{"compound": "a parallel bilayer of GeI2 sliding from AbC AbC to AbC BcA stacking", "system": "sites lettered from the bottom, anions in capitals", "method": "optB86b-vdW", "remark": "not checked against measurements; sensitive to the choice of valence shells", "interlayer binding energy for AbC AbC stacking [meV Å⁻²]": 16.51, "sliding barrier out of AbC AbC stacking [meV per unit cell]": 18.91, "sliding energy barrier per unit area, starting from AbC AbC stacking [meV Å⁻²]": 1.229, "ΔE_slide out of AbC BcA stacking [meV per unit cell]": 14.39, "ideal interlayer shear strength for sliding from AbC AbC stacking [MPa]": 250}